SevenNet-l3i5 (machine-learned potential) predicts that ordered CuBr$_{0.5}$I$_{0.5}$ (Pmc2$_{1}$) has a ΔE$_{f}$ of -0.3 eV atom⁻¹.
rev-vdW-DF2 gives HfOs (Pm-3m) (+2% biaxial strain in the (111) plane) (remark: without LO-TO splitting) an ω$_{max}$(Γ) of 160 cm^-1.